* bare Ni(111), ordered monolayer of the phosphonic acid C11H25O4P (R-PO(OH)2 → RPO3H* + ½ H2, R = 11-hydroxyundecyl), 3.85 molecules per nm², 1 per cell: BEEF-vdW on rev-vdW-DF2 geometries (remark: not checked against measurements; uncertain by about 0.2 μB) change in the ferromagnetic slab's spin moment on coating 0.2 μB per molecule
* unmodified cobalt (0001), ordered monolayer of the phosphonic acid C12H11O3P (R-PO(OH)2 → RPO3H* + ½ H2, R = biphenyl-4-yl), 3.81 × 10¹⁴ molecules/cm², 2 per cell: rev-vdW-DF2 (remark: not checked against measurements; uncertain by about 0.2 μB) change in the ferromagnetic slab's spin moment on coating -0.1 μB per molecule